r2SCAN with HSE06 band edges gives Bi on O's site in Y3BiO3 (space group C2/m) (site 4i at 0.06 0 0.19, in the growth that favours it most) (remark: further charges may be stable) a formation energy with Fermi level at valence band top (charge 0) of 2.61 eV and a formation energy with Fermi level at valence band top (charge -1) of 2.62 eV.

r2SCAN with HSE06 band edges gives a magnesium interstitial in Mg4Nb2O9 (space group P-3c1) (remark: further charges may be stable) a unpaired electrons (charge +2) of 0.00, a unpaired electrons (charge +1) of 1 and a unpaired electrons (charge 0) of 2.

r2SCAN with HSE06 band edges gives beryllium on the boron site in low-pressure magnesium boron nitride (remark: further charges may be stable) an emission width at 300 K (electron capture at charge 0) of 0.46 eV.

HSE06 hybrid DFT predicts that KPO2NH(10-11) surface (space group R-3) (terminated by O over KO, from the bulk band edges) has an electron affinity of 0.48 eV.

DD-RSH-CAM predicts that carbon on the oxygen site in Ge(SeO3)2 (space group P2_1/c) (site multiplicity 4, Wyckoff letter e, coordinates 0.28 0.16 0.98) has a transition level above valence band (+4/+3) of 1.17 eV, a transition level below conduction band (+4/+3) of 6.64 eV, a transition level above valence band (-1/-2) of 5.36 eV and a transition level below conduction band (-1/-2) of 2.45 eV.

r2SCAN meta-GGA gives La2Sn5(010) surface (space group Cmmm) (terminated by Sn over La) a tensile surface stress averaged over directions of -1.4 N/m.

r2SCAN+rVV10 with HSE06 band edges predicts that N on Se's site in Tl3BSe3 (space group P21/m) (site 4f at 0.25 0.58 0.17) has a transition level above valence band (+1/-1) of 0.21 eV and a transition level below conduction band (+1/-1) of 1.02 eV.

r2SCAN+rVV10 gives a neutral missing tellurium atom in Cd7ZnTe8 (space group F-43m) (Wyckoff position 16e at (0.87, 0.87, 0.87), Te-rich limit) a unrelaxed formation energy of 3.80 eV and a change of net moment of 0.0 μB.